{"formula": "Bi2MnSe2Te2", "sg": "P1", "case": "point defect As_Se (next to 3 Bi), site fraction 1/8", "xc": "DFT-LDA", "remark": "doubtful: it includes the strain energy of another functional's geometry", "substitution energy [eV]": 0.83}